Computed values

compound & symmetry & functional & ρλ along the worst axis [×10⁻¹⁶ Ω m²] \\
\hline
Cu3Si & Cmmm & DFT (r2SCAN) & 9.61 \\
TiPd$_{3}$In$_{2}$ & Cmmm & DFT (r2SCAN) & 43.6 \\
Ti3Mo2Pd & P4/mmm & DFT (r2SCAN) & 14.2 \\
BaSr2Ni & Cmcm & r2SCAN+rVV10 & 55.7 \\